According to PBEsol, GaAlSb₂ in #25 has a longitudinal speed of sound in a polycrystal of 4.367 km/s, a transverse speed of sound in a polycrystal of 2.482 km/s and an elastic Debye temperature of 267.5 K. According to HSE06, GaAl₂BN₄ in #82 (-3% biaxial strain in the (001) plane, other dimensions held) has a theoretical band gap of 4.5 eV. At the PBEsol level, Nb2AuC in R-3m (+1.5% biaxial strain in the (10-10) plane) shows a lowest optical phonon at the zone centre (negative if imaginary) of 72.42 cm⁻¹. At the LDA level, Al4As3Sb in Amm2 shows a longitudinal speed of sound in a polycrystal of 5.533 km/s, a transverse speed of sound in a polycrystal of 3.160 km/s and an elastic Debye temperature of 363.6 K. At the LDA level, FeIr₃ in #123 shows a density of states within about 0.4 eV of the Fermi level of 1.102 states/eV per atom and a largest spin moment on one atom of 2.173 μB. At the PBE0 level, Hf₂CN₄ in #164 shows a theoretical band gap of 4.3 eV. At the GFN1-xTB (tight binding) level, zinc-blende GaN in #216 (-2.4% biaxial strain in the (001) plane) shows an energy relative to the unstrained cell of 7.142 meV/atom and a mean in-plane stress, positive in tension of -3.754 GPa. At the r²SCAN level, BaHfIrAl in #216 shows a median energy of the optical transitions of 1.892 eV.